{"formula": "VTi2Pt2S10", "sg": "P-3m1", "xc": "rev-vdW-DF2", "formation energy [eV/atom]": -0.95}